crystal & symmetry & system & method & remark & result \\
\hline
GaZnMg14 & P-6m2 & - & WC & - & average DOS within approximately ±0.4 eV of the Fermi level 0.364 states/eV per atom \\
In6NPSb4 & Pmm2 & - & SOGGA & - & average DOS within approximately ±0.4 eV of the Fermi level 0.130 states/eV per atom \\
AgTi2 & I4/mmm & Bi_{Ag}, 1 out of 9 & optPBE-vdW & - & average DOS within approximately ±0.4 eV of the Fermi level 0.930 states/eV per atom \\
Zn3LaSi & I4mm & - & r²SCAN & - & average DOS within approximately ±0.4 eV of the Fermi level 0.275 states/eV per atom \\
AgPd2La3 & R-3c & Ag_{Pd}⁰, 24 atoms per supercell & rev-vdW-DF2 & - & average DOS within approximately ±0.4 eV of the Fermi level 0.934 states/eV per atom \\
Ti3IrRhIn3 & P-6 & - & TM & - & average DOS within approximately ±0.4 eV of the Fermi level 0.581 states/eV per atom \\
CoFeSi & P-62m & Fe_{Co}⁰, 27 atoms per supercell & PBEsol & - & average DOS within approximately ±0.4 eV of the Fermi level 0.865 states/eV per atom; spin polarization near the Fermi level -49.75 %; M_tot per cell 25.44 Bohr magnetons; largest atomic spin magnetic moment 2.328 Bohr magnetons \\
Rh3ScB4 & P63/m & V_{B}⁰ (8-fold site), 32 atoms per supercell & LDA & - & average DOS within approximately ±0.4 eV of the Fermi level 0.286 states/eV per atom \\
SnPd9Hf2 & P4/mmm & - & r²SCAN+SOC & - & average DOS within approximately ±0.4 eV of the Fermi level 0.163 states/eV per atom \\
Al6FeSi2 & P-62m & Ga_{Si}, 1 out of 6 & vdW-DF-cx & - & average DOS within approximately ±0.4 eV of the Fermi level 0.385 states/eV per atom \\
Al4AuPdY2 & Amm2 & V_{Y}⁰ (next to 10 Al, 2 Au, 3 Pd and 2 Y), 32 atoms per supercell & TPSS & - & average DOS within approximately ±0.4 eV of the Fermi level 0.402 states/eV per atom \\
SrRh2As2 & P21/c & - & PBEsol & - & average DOS within approximately ±0.4 eV of the Fermi level 0.428 states/eV per atom \\
AlB2-type vanadium diboride & P6/mmm & Al_{V}, 1 out of 8 & r²SCAN & - & average DOS within approximately ±0.4 eV of the Fermi level 0.366 states/eV per atom \\
AlNiCo8Nb2 & P3m1 & Fe_{Co} (site 4 of 4), 1 out of 24 & r²SCAN & - & average DOS within approximately ±0.4 eV of the Fermi level 0.964 states/eV per atom; spin polarization near the Fermi level -41.54 %; M_tot per cell 42.62 Bohr magnetons; largest atomic spin magnetic moment 2.775 Bohr magnetons \\
Ta4Zr3C7 & C2/m & - & r²SCAN+SOC & - & average DOS within approximately ±0.4 eV of the Fermi level 0.255 states/eV per atom \\
La2NTe & Cccm & - & r²SCAN & - & average DOS within approximately ±0.4 eV of the Fermi level 0.511 states/eV per atom \\
Hf5Si3 & P63/mcm & Zr_{Hf} (15-fold site), Zr doping level: 5% & PBEsol & - & average DOS within approximately ±0.4 eV of the Fermi level 0.485 states/eV per atom \\
Au3Pd9La6SiSb11 & C222 & - & HISS & - & average DOS within approximately ±0.4 eV of the Fermi level 0.274 states/eV per atom \\
NbTa2B6 & P-31m & V_{B}⁰, 27 atoms per supercell & rMS-RPBEl & - & average DOS within approximately ±0.4 eV of the Fermi level 0.267 states/eV per atom \\
1T-TiTe2 & P-3m1 & Cl substituting for Te, 1 in 18 & vdW-DF-cx & - & average DOS within approximately ±0.4 eV of the Fermi level 0.567 states/eV per atom \\
Ni4PdCo3 & Pm & - & r²SCAN & - & average DOS within approximately ±0.4 eV of the Fermi level 0.972 states/eV per atom; spin polarization near the Fermi level -71.07 %; largest atomic spin magnetic moment 2.011 Bohr magnetons \\
TiCrN2 & P-3m1 & V substituting for Cr (site 2 of 2), 1 in 12 & PBEsol & not the ground state; doubtful & average DOS within approximately ±0.4 eV of the Fermi level 0.580 states/eV per atom; spin polarization near the Fermi level 28.57 %; M_tot per cell 23.51 Bohr magnetons; largest atomic spin magnetic moment 2.110 Bohr magnetons \\
Ga2Co2Y & I4/mmm & Lu_{Y}, 1 out of 5 & v2-sregTM & - & average DOS within approximately ±0.4 eV of the Fermi level 0.651 states/eV per atom \\
Ga7AlN5P3 & P3m1 & O substituting for N (site 5 of 5), 1 in 15 & r²SCAN+D3(BJ) & - & average DOS within approximately ±0.4 eV of the Fermi level 0.061 states/eV per atom \\